DFT results

CH on the (0001) surface of ruthenium precovered with 11.8 oxygen atoms per nm², slab cell with a surface area of 1.02 nm² by rev-vdW-DF2 -> net Bader charge on the adsorbate -0.25 e, work function change on adsorption -0.25 eV, highest harmonic wavenumber of the adsorbate 3029 cm-1
H2 adsorbed on Mo(110) precovered with 2.7 N(CH3)2 per nm², 1.12 nm² cell by rev-vdW-DF2 (remark: an adsorbed state may be short-lived) -> net Bader charge on the adsorbate -0.21 e, work function change on adsorption -0.06 eV, highest harmonic wavenumber of the adsorbate 2267 cm-1
Mo2N(001) slab (β phase, Mo/N termination) with MoO(NH2)Cl adsorbed by rev-vdW-DF2 -> net Bader charge on the adsorbate -0.98 e, work function change on adsorption (one adsorbate per 1.08 nm²) 0.11 eV, highest harmonic wavenumber of the adsorbate 3440 cm-1
CH3CH2CH2CH2 adsorbed on Al/Ni-terminated NiAl(110) by rev-vdW-DF2 -> net Bader charge on the adsorbate -0.66 e, work function change on adsorption (one adsorbate per 0.94 nm²) -0.44 eV, highest harmonic wavenumber of the adsorbate 3001 cm-1
CH3CH adsorbate on Ir(211) by rev-vdW-DF2 -> net Bader charge on the adsorbate -0.15 e, work function change on adsorption (one adsorbate per 1.09 nm²) -0.37 eV, highest harmonic wavenumber of the adsorbate 3012 cm-1
trisilylamine adsorbed on hydroxylated wurtzite ZnO(10-10), with 3.0 terminal OH, 3.0 bridging OH and 3.0 H2O per nm², associative (non-dissociative) adsorption at 0.75 nm⁻² by r2SCAN+rVV10 (remark: at best metastable, as a reacted form is lower in r2SCAN+rVV10) -> net Bader charge on the adsorbate 0.02 e, vacuum level shift on adsorption 0.00 eV
atomic H adsorbed on Rh(111) precovered with 3.0 I per nm², 1.01 nm² cell by rev-vdW-DF2 -> net Bader charge on the adsorbate -0.17 e, work function change on adsorption 0.01 eV, highest harmonic wavenumber of the adsorbate 1102 cm-1
CHCH(O)CHCHC adsorbate on W(110) by rev-vdW-DF2 -> net Bader charge on the adsorbate -2.59 e, work function change on adsorption (one adsorbate per 1.14 nm²) -0.56 eV, highest harmonic wavenumber of the adsorbate 3013 cm-1
atomic Cl adsorbed on Si(111), with one CH3 on each top Si atom, surface coverage 0.87 /nm² by r2SCAN+rVV10 (remark: the gap nearly closes, so it's sensitive to the cell and method) -> net Bader charge on the adsorbate -0.52 e, vacuum level shift on adsorption 1.94 eV, magnitude of the adsorbate's Hirshfeld spin moment 0.40 μB
CO/α-Al2O3(0001) adsorption system, bare surface, associative (non-dissociative) adsorption at 0.73 nm⁻² by r2SCAN+rVV10 -> net Bader charge on the adsorbate -0.02 e, vacuum level shift on adsorption -0.37 eV
COH/C54-TiSi2(131) (Si/Ti-terminated, axis convention a < b < c) by rev-vdW-DF2 -> net Bader charge on the adsorbate -1.44 e, work function change on adsorption (one adsorbate per 1.11 nm²) -0.16 eV, highest harmonic wavenumber of the adsorbate 3549 cm-1
SiF4 adsorption complex on O-terminated TiN(111), with the O overlayer continuing the N sublattice at 1 ML and one third of its atoms bonded to H, associative (non-dissociative) adsorption at 1.08 nm⁻² by r2SCAN+rVV10 (remark: an idealized termination) -> net Bader charge on the adsorbate -0.02 e, work function change on adsorption 0.22 eV
acetic acid adsorbed on hydroxylated monoclinic HfO2(-111), with 2.3 terminal OH and 2.3 bridging OH per nm², associative (non-dissociative) adsorption at 0.76 nm⁻² by r2SCAN+rVV10 (remark: at best metastable, as a reacted form is lower in r2SCAN+rVV10) -> net Bader charge on the adsorbate -0.02 e, vacuum level shift on adsorption -0.31 eV
Al(hfac) adsorbed on Cu(111), hfac: hexafluoroacetylacetonate by rev-vdW-DF2 -> net Bader charge on the adsorbate 0.71 e, work function change on adsorption (one adsorbate per 1.41 nm²) -0.20 eV, highest harmonic wavenumber of the adsorbate 3163 cm-1
α-cristobalite SiO2(101) (4.9 single silanols per nm²) with adsorbed C2F6, associative (non-dissociative) adsorption at 0.61 nm⁻² by r2SCAN+rVV10 -> net Bader charge on the adsorbate -0.02 e, vacuum level shift on adsorption -0.01 eV